First-principles data

formula & space group & system & method & compression modulus [GPa] & lab value \\
\hline
GeSi₃ & P3m1 & uniaxial [0001] strain of -0.5% & PBEsol & 89 & - \\
ZnTe (zinc telluride) & - & - & PBEsol & 51 & bulk modulus = 51 GPa (cubic ZnS type, mean cation polyhedral modulus, equals crystal's by symmetry) \\
zincblende zinc sulfide & F4̄3m & - & PET-OMAD-S (machine-learned potential) & 76 & bulk modulus = 76.6 GPa (β) \\
KYS2 & R-3m & at 4 GPa & PBEsol & 65 & - \\
RuMo3N4 & P-6m2 & - & MACE-MPA-0 (machine-learned potential) & 352 & - \\
Ti₂NbCN₂ & P3m1 & - & PET-OMat-S (machine-learned potential) & 265 & - \\
B2NP & P-4m2 & - & PET-MAD-S 1.6 (machine-learned potential) & 228 & - \\
TaZr₂TiN₄ & P4/mmm & - & PBEsol & 296 & - \\